| Compound | Case | Functional | Remark | Result |
|---|---|---|---|---|
| isolated neutral Br–Rb diatomic system | lowest electronic state found, unrestricted calculation | scalar-relativistic ωB97M-V | unlike r2SCAN's | net unpaired electron count at an internuclear distance of 1.2 Å 0.00; net unpaired electron count at an internuclear distance of 1.6 Å 0.00 |
| isolated neutral Cs–W diatomic system | lowest electronic state found, unrestricted calculation | scalar-relativistic r2SCAN | - | net unpaired electron count at an internuclear distance of 0.9 Å 1; net unpaired electron count at an internuclear distance of 1 Å 1; net unpaired electron count at an internuclear distance of 1.1 Å 1; net unpaired electron count at an internuclear distance of 1.2 Å 3; net unpaired electron count at an internuclear distance of 1.3 Å 3; net unpaired electron count at an internuclear distance of 1.4 Å 3 |